Simulation summary

formula & space group & functional & density of states within about 0.2 eV of the Fermi level [states/eV per atom] & mean Fermi velocity [10⁵ m/s] & shear modulus (Hill average) [GPa] & Young's modulus (Hill average) [GPa] & elastic constant C11 [GPa] & elastic constant C12 [GPa] \\
\hline
SnGe & P-3m1 & WC & 0.216 & 4.155 & 21.98 & 57.38 & 74.55 & 36.78 \\